First-principles data

Crystal; Space group; Case; Theory; Result
MoNpLi2O6; R3; -; r²SCAN shifted to the HSE06 gap; "computed onset above band gap 0.01 eV; onset of direct absorption at 10 per μm 2.52 eV; direct absorption at 589 nm 0.00 per μm; efficiency of an ideal solar cell 0.5 μm thick by direct absorption 13.5 %"
ZrTlS2Cl; P21/m; -; r²SCAN+rVV10; "field gradient Vzz (Cl) 6.44 ×10²¹ V/m²; field gradient's asymmetry (Cl) 0.11; quadrupole coupling size (Cl) 12.7 MHz; highest NQR line (Cl) 6.37 MHz"
Cu2Ca3Si3; Cmcm; -; r2SCAN; computed band gap 0.00 eV
V14Fe5O32; P1; -; r²SCAN+U; "states at the Fermi level per eV per atom of its element (Fe 3d) 0.15; states at the Fermi level per eV per atom of its element (V 3d) 0.32; states at the Fermi level per eV per atom of its element (O 2p) 0.036"
RhNiSr2Ba6; Fm-3m; -; r2SCAN; "mean Bader charge (Ba) 0.80 e; mean Bader charge (Sr) -0.71 e; mean Bader charge (Ni) -1.48 e; mean Bader charge (Rh) -1.89 e"
CrPaZrO6; P-31c; -; r²SCAN+U; "sizes of spin moments (with spin-orbit coupling, Cr) 2.55 μB; net spin moment (with spin-orbit coupling) 3.00 μB per formula unit"
Ag3Y7; P63mc; -; r2SCAN; formation energy -0.15 eV per atom
SnInSc4N2; P-6m2; Mössbauer signal from 119Sn nuclei; r2SCAN; "isomer shift against CaSnO3 or SnO2 (Sn) 2.13 mm/s; quadrupole splitting (Sn) 2.75 mm/s; field gradient Vzz (Sn) -33.2 ×10²¹ V/m²; field gradient's asymmetry (Sn) 0.00"
GaRuNb; P63/mmc; -; r2SCAN; "electrons per atom (filled shells, Ga 4p) 2.2; band centre from the Fermi level (filled shells, Ga 4p) -3.21 eV"
Y6As3PS2; C2/m; -; r2SCAN; "states at the Fermi level per eV per atom of its element (Y 4d) 0.42; states at the Fermi level per eV per atom of its element (As 4s) 0.002; states at the Fermi level per eV per atom of its element (As 4p) 0.077; states at the Fermi level per eV per atom of its element (P 3p) 0.067; states at the Fermi level per eV per atom of its element (S 3p) 0.056"
CuPt2Ta; Pmmn; -; r2SCAN; formation energy -0.64 eV per atom
Cs4Mn3InCl12; Im-3m; -; r²SCAN+U+rVV10; "electron density of states mass 2.5 m_e; effective density of conduction states at 300 K 1e+20 per cm³; distance to the next conduction band of its spin 2.01 eV; hole mass 0.88 m_e; hole density of states mass 0.80 m_e; effective density of valence states at 300 K 1.8e+19 per cm³"
Hf3Cu2Zn7; R-3m; -; r2SCAN; states at the Fermi level 0.47 per eV per atom
Na2CdPtO4; P2/m; -; r²SCAN shifted to the HSE06 gap; "computed onset above band gap 0.91 eV; onset of direct absorption at 10 per μm 4.38 eV; direct absorption at 589 nm 0.00 per μm; efficiency of an ideal solar cell 0.5 μm thick by direct absorption 2.7 %"
Y6As5Te; C2/m; -; r²SCAN+rVV10; computed band gap 0.00 eV
MnNbTa; I4mm; -; r2SCAN; "colour CIELAB (L*) 83; colour CIELAB (a*) -1; colour CIELAB (b*) 0.00; colour CIELAB (C*) 1"